crystal	space group	case	method	remark	result
breakdown of SiClCH2CHCH2 already adsorbed on Co/Si-terminated CoSi2(110) into CH2CHCH2* and SiCl*	-	-	harmonic transition-state theory on RPBE//rev-vdW-DF2	the surface itself rearranges	log10 of the forward rate constant in s⁻¹ (200 °C) 1.8; log10 of the forward rate constant in s⁻¹ (300 °C) 3.8; log10 of the forward rate constant in s⁻¹ (400 °C) 5.3
AlCo	Pm-3m	(110)[001] shear at a constant hydrostatic pressure of 8 GPa, other stress components relaxed, stress and strain relative to the hydrostatic state	PBEsol	-	true shear stress (at 1.4% shear strain) 2.39 GPa; true shear stress (at 3.5% shear strain) 5.92 GPa; true shear stress (at 7% shear strain) 11.4 GPa; true shear stress (at 10.5% shear strain) 16.3 GPa; true shear stress (at 14% shear strain) 20.2 GPa; true shear stress (at 17.5% shear strain) 23.1 GPa
reaction Rh(CH2CHCHCH2)(Cp)* → Rh(CH2CHCHCH2)* + (Cp)* on Rh(111) precovered with 7.6 CO per nm²	-	supercell area of 1.57 nm²	RPBE//rev-vdW-DF2	an adsorbate's ring lies on the surface, and has nearly left its metal; the reactant is unbound in this method, so this means little; the top lies below the separated reactants or products	activation barrier from the adsorbed reactant -0.04 eV
a-InGaO (In:Ga = 3:1)	-	O atom (bonded to 4 In; 2.75 Å from the defect) at interstitial H (charge -1; as H on metal; nearest metals In at 1.8 Å, In at 1.9 Å, In at 2.9 Å, In at 3.2 Å and In at 3.3 Å)	r2SCAN	such values missed their lab check; a learned potential made the glass; usually not the lowest form at this charge	quadrupole coupling C_Q of ¹⁷O 1.95 MHz; field-gradient asymmetry η 0.78
tetragonal perovskite BaO3Ti	-	substitutional Pd impurity at the Ba site	DD-RSH-CAM	the perfect host is probably unstable at 0 K	distance from the Pd atom to its nearest neighbour, O (charge -1) 2.19 Å; displacement of the Pd atom from the lattice site (charge -1) 0.53 Å; distance from the Pd atom to its nearest neighbour, O (charge -2) 2.69 Å; displacement of the Pd atom from the lattice site (charge -2) 0.42 Å
atomic I adsorbed on Ir(111) precovered with 1.9 (MeCp) per nm²	-	supercell area of 1.61 nm²	r²SCAN+rVV10//rev-vdW-DF2	the same calculation in rev-vdW-DF2 missed its lab check on clean surfaces	adsorption energy (negative if bound) -3.13 eV
α-cristobalite SiO2(101) with 4.9 single silanols per nm²	-	band of the Si-O stretch of OH bonded to Si (the lower in wavenumber of 2 such; one mode per cell) at the reacting site after the step O-SiMe3* + SiH(NMe2)3 → O-SiH(NMe2)2* + SiMe3(NMe2) (earlier: SiMe3(NMe2) binds at O-H and loses NMe2 as HNMe2), 1.6 nm² cell	PBEsol	the product may have lower forms	mean length of the stretching bonds 1.640 Å
wurtzite ZnO	P63mc	S on O's site next to a vacancy of O, charge +1, spin 1/2, about Cs symmetry, nucleus: Zn with 3 O at 1.91 to 1.94 Å, 3.51 Å from the atom with the most spin	HSE06	this charge is never the stable one	quadrupole coupling eQVzz/h of ⁶⁷Zn 52.9 MHz; field-gradient asymmetry η 0.23; net spin on the atom (in its Voronoi cell) 0.075 electrons; net s spin on the atom (in its PAW sphere) 0.003 electrons; net p spin on the atom (in its PAW sphere) 0.009 electrons; net d spin on the atom (in its PAW sphere) 0.005 electrons
clean (101) face of TiO2 in the anatase structure	-	C atom (bonded to 3 H and S) of intact adsorbed MeSH, adsorbate coverage of 0.86 per nm²	PBEsol ΔSCF on r²SCAN+rVV10 geometries	not checked against measurements	core-level C 1s binding-energy shift (relative to C bonded to 3 H and S in gaseous MeSH) -0.60 eV
RhSi	Pnma	vacancy-mediated Ir diffusion, Ir_Si + V_Si start, lowest-energy pair with Ir on the Rh site, axes b < a < c	optB86b-vdW on r²SCAN geometries	the same calculation in r2SCAN missed its lab check; may not be converged with the cell's size	activation energy of diffusion at a fixed vacancy concentration 0.21 eV
reaction Ti(CH3CH(CH3)O)* → Ti(CH3CH(CH2)O)* + H* on Si/Ti-terminated C54-TiSi2(131) (axes a < b < c)	-	-	optB88-vdW//rev-vdW-DF2	the same calculation in rev-vdW-DF2 missed its lab check; the barrier may be too low, as DFT didn't follow the whole path	activation barrier from the adsorbed reactant 0.64 eV
HfZrO4	Pc	Sr on Hf's site next to Ta on Hf's site, polar orthorhombic phase, Hf and Zr in alternate (001) planes, charge -2, spin 1/2, about C1 symmetry, nucleus: Sr with 8 O at 2.26 to 3.08 Å, part of the defect, 3.52 Å from the atom with the most spin	r²SCAN on HSE06 geometries	the sign means little, as η is near 1	quadrupole coupling eQVzz/h of ⁸⁷Sr -46.6 MHz
4H-SiC	P63mc	Nb on Si's site, 4H polytype, quasi-cubic (k) Si site, charge -1, 2 unpaired electrons, no free-carrier scattering, 1e20 defects/cm³	HSE06 (partly with r²SCAN force constants) + T-matrix and Boltzmann transport	the same calculation in r2SCAN missed its lab check on dopants that give free carriers; leaves out scattering by the defect's spin or reorientation; rough, as its electronic state depends on the k-points	mean phonon-defect scattering rate from the mass change alone (2 THz) 0.46 ns⁻¹; mean phonon-defect scattering rate from the mass change alone (3 THz) 3.1 ns⁻¹; mean phonon-defect scattering rate from the mass change alone (4 THz) 16 ns⁻¹; mean phonon-defect scattering rate from the mass change alone (6 THz) 300 ns⁻¹; mean phonon-defect scattering rate from the mass change alone (8 THz) 94 ns⁻¹; mean phonon-defect scattering rate from the mass change alone (12 THz) 60 ns⁻¹
BaZrO3 perovskite containing 1 barium vacancy and 1 oxygen vacancy per 8 formula units	-	lowest-energy arrangement found, fully relaxed cell, space group Amm2, pseudocubic a ≤ b ≤ c	r²SCAN+rVV10	not checked against measurements; includes local shifts around the defects	mean polar displacement of Zr along a 0.021 Å; mean polar displacement of Zr along b 0.021 Å; mean polar displacement of Zr along c 0.000 Å; ionic polarization from formal charges 4.7 μC/cm²
amorphous In-Ga-Zn-O (In:Ga:Zn = 2:3:1)	-	O atom (bonded to 2 In and 1 Ga at 1.80 to 2.21 Å), defect-free, melt-quenched sample 6	r2SCAN	such values missed their lab check; a learned potential made the glass	quadrupole coupling C_Q of ¹⁷O 5.09 MHz; field-gradient asymmetry η 0.38
β-ZrF4 (100) facet	-	ligand transfer F* + TiCl4 → Cl* + TiFCl3, which hands Cl to a top Zr atom (originally bonded to 6 F; already with 2 Cl in place of as many F), 1.54 nm² supercell	transition-state theory on ωB97M-V//r²SCAN+rVV10	r2SCAN+rVV10 missed its lab check on barriers; a higher saddle may lie on the way; other bonds change too; the barrier may be largely the molecule's release from another site; the products lie above the transition state; the saddle may be that of another motion	log10 of the rate of crossing the barrier in s⁻¹ (from the gas at 1 Torr, per free site, 250 °C) 4.2; log10 of the rate of crossing the barrier in s⁻¹ (from the gas at 1 Torr, per free site, 350 °C) 3.5; log10 of the rate constant of crossing the barrier in s⁻¹ (from the adsorbed state, 150 °C) 8.7; log10 of the rate constant of crossing the barrier in s⁻¹ (from the adsorbed state, 250 °C) 9.3; log10 of the rate constant of crossing the barrier in s⁻¹ (from the adsorbed state, 350 °C) 9.8
clean Nb(110) single-crystal surface	-	ordered monolayer of the carboxylic acid C13H26O2 (R-COOH → RCOO* + ½ H2, R = dodecyl), 2-molecule cell, 5.21 molecules/nm²	BEEF-vdW on rev-vdW-DF2 geometries	not checked against measurements; a carboxylate has bent over, and binds through its carbon too	reaction energy per molecule (from the uncoated surface and the gas, negative if favourable) -2.95 eV
polar orthorhombic (Pca21) HfO2 with Sn on 6.25% of the cation sites	-	(001) film at 0% biaxial strain, one quasi-random Hf30Sn2O64 cell	r²SCAN+rVV10	-	volume per cation site 33.12 Å³; mean polar displacement of the anions from their fluorite sites 0.281 Å; mean in-plane stress (positive if tensile) 0.0 GPa
CuPd	Pm-3m	in shear on (110) along [1-11], other stresses relaxed	r2SCAN	past the first instability in r2SCAN	strain normal to the plane (at 12.2% shear strain) 1.3 %; strain normal to the plane (at 14% shear strain) 1.8 %
HCOOH on the unpassivated (111) face of bixbyite-phase In2O3	-	coverage 0.56 per nm², reacted: split into CHO2 (on In) and H (on O), 1 O-H bond opened	ωB97M-V//r²SCAN+rVV10	other products may be lower	reactive adsorption energy from the gas (negative if exothermic) -2.79 eV
amorphous In-Ga-Zn-O (In:Ga:Zn = 1:3:6)	-	O atom (bonded to 1 In, 1 Ga and 2 Zn at 1.94 to 2.20 Å), defect-free, melt-quenched sample 7	r2SCAN	such values missed their lab check; a learned potential made the glass	quadrupole coupling C_Q of ¹⁷O 2.54 MHz; field-gradient asymmetry η 0.83
a-InGaO (In:Ga = 1:1)	-	Ga atom (bonded to 4 O at 1.83 to 1.87 Å), defect-free, melt-quenched sample 8	r2SCAN	such values missed their lab check; a learned potential made the glass	quadrupole coupling C_Q of ⁷¹Ga -17.5 MHz; field-gradient asymmetry η 0.73
surface reaction MoI4* + SiI3* → MoI3* + SiI4* on the Si-terminated (10-11) surface of hexagonal MoSi2	-	-	rev-vdW-DF2	this method puts whole depositions too far uphill; the surface itself rearranges; an adsorbate has partly split	reaction energy (each species adsorbed separately) 1.23 eV
bare (-111) surface of monoclinic ZrO2	-	O atom (bonded to N, and to Zr of the surface) of intact adsorbed N2O, adsorbate coverage of 0.75 per nm²	r²SCAN ΔSCF on r²SCAN+rVV10 geometries	its lab check passed, but had no case like this; less sure, as electrons probably drifted into a level that the hole pulls down	core-level O 1s binding energy (from the vacuum level of the adsorbate-free surface, calibrated to one measured line) 540.98 eV; core-level O 1s binding-energy shift (relative to the substrate's own line) 5.84 eV; final-state (screening) part of the O 1s shift (relative to the substrate's own line) 2.04 eV